At the r²SCAN+rVV10 level, Na2TlNb3O9 in P3c1 shows a calculated band gap of 1.70 eV.